Calculated properties

* tetragonal MgMnTe2 (P-4m2, tetragonal), transition: Néel: HSE06 fit to orders, Monte Carlo Néel temperature TN from a fit to HSE06 energies of magnetic orderings 112 K
* orthorhombic BaFe2O4 (barium monoferrite) (Cmc2_1, orthorhombic), transition: Néel: HSE06 fit to orders, Monte Carlo Néel temperature TN from a fit to HSE06 energies of magnetic orderings 715 K [experimental value: Néel temperature 880 K (orthorhombic)]
* AgFe2InTe4 (I-42m): HSE06 fit to orders, Monte Carlo (remark: classical, and 278 K with the quantum factor) Néel temperature TN from a fit to HSE06 energies of magnetic orderings 186 K
* 4H-barium manganite (P6_3/mmc, hexagonal), transition: Néel: HSE06 fit to orders, Monte Carlo Néel temperature TN from a fit to HSE06 energies of magnetic orderings 143 K [experimental value: BaMnO3 (2H): Néel temperature 59 K]